DFT results

Compound & Case & Functional & Remark & Etch product desorption energy [eV] \\
\hline
fluorinated α-Al2O3(0001), with 10.2 F per nm² & reaction Al(Me2amd)3* → Al vacancy + Al(Me2amd)3(g) (Me2amd = N,N'-dimethylacetamidinate) at a top Al atom (originally bonded to 3 F and 3 O), in a rebuilt form of the surface, 1.37 nm² cell & RPBE//r²SCAN+rVV10 & not checked against measurements; a state may be metastable; the surface has many rebuilt forms, and lower ones may exist & 1.13 \\
glassy ZrF$_{4}$ & reaction Zr(C2H5)3* + F* → Zr vacancy + ZrF(C2H5)3(g) at a top Zr atom (originally bonded to 6 F), 1.39 nm² slab cell & ωB97M-V//r²SCAN+rVV10 & not checked against measurements; one site of one small amorphous model & 2.75 \\
CuCl(110) & reaction Cu(OiPr)* → Cu vacancy + Cu(OiPr)(g) at a top Cu atom (originally bonded to 3 Cl), 1.60 nm² cell & r²SCAN+rVV10 & not checked against measurements; the whole slab distorted, so it may not be the real surface & 3.58 \\
(100)-oriented HfF$_{4}$ surface & reaction Hf(OH)4* → Hf vacancy + Hf(OH)4(g) at a top Hf atom (originally bonded to 6 F), 1.52 nm² slab cell & ωB97M-V//r²SCAN+rVV10 & not checked against measurements & 4.70 \\
F-covered monoclinic HfO$_{2}$($\bar{1}$11), 18.3 F atoms/nm² & reaction Hf(NH2)3* + F* → Hf vacancy + HfF(NH2)3(g) at a top Hf atom (originally bonded to 6 F; already out on the surface, 6.3 Å from its lattice site), rebuilt surface, 1.31 nm² simulation cell & ωB97M-V//r²SCAN+rVV10 & not checked against measurements; the surface has many rebuilt forms, and lower ones may exist; the surface is metastable, as it has a lower form & 3.92 \\